Computed values

- C8H22I4N2Pb (#14): r²SCAN+rVV10 principal component of the electric field gradient at the nitrogen site 1.32 ×10²¹ V/m², asymmetry parameter of the electric field gradient at N 0.25, N quadrupolar coupling magnitude 0.654 MHz, max. NQR freq. (N) 0.531 MHz, principal component of the electric field gradient at the lead site -9.02 ×10²¹ V/m², asymmetry parameter of the electric field gradient at Pb 0.65
- RbSrMoF6 (#74): r²SCAN+U energy above the hull (EAH) 45 meV/atom, density 3.95 g/cm^3
- VNiAs (Pnma): r2SCAN meta-GGA Ni quadrupolar coupling magnitude 5.52 MHz, max. NQR freq. (Ni) 2.90 MHz, principal component of the electric field gradient at the arsenic site 3.90 ×10²¹ V/m², asymmetry parameter of the electric field gradient at As 0.82, As quadrupolar coupling magnitude 29.4 MHz, max. NQR freq. (As) 16.2 MHz
- Sb2Br9 (#164): r²SCAN+rVV10 bare Drude plasma energy 1.58 eV, smallest principal Drude plasma energy ħω_p 0.75 eV, lowest-energy plasmon 13.80 eV, fraction of incident sunlight absorbed by an opaque specimen 85 %, visible light transmittance of a 10 nm film 87 %, width of the hyperbolic frequency range 0.30 eV